Simulation summary

[DFT (PBEsol)] Ca3Ga4Sn2 (space group C2/m): density of states within about 0.2 eV of the Fermi level = 0.309 states/eV per atom
[DFT-LDA] Sr2CdGeN (space group P21/m), (001)-plane biaxial strain: -1%: density of states within about 0.2 eV of the Fermi level = 0.451 states/eV per atom